First-principles data

GaAl6Sb7 (I-4m2) was studied in PBEsol (remark: without LO-TO splitting), where its highest optical phonon frequency at Γ equals 334 cm-1.
Within rVV10, Ge3Sn2S5Se5 (P3m1) (remark: without LO-TO splitting) is found to have a highest optical phonon frequency at Γ of 333 cm-1.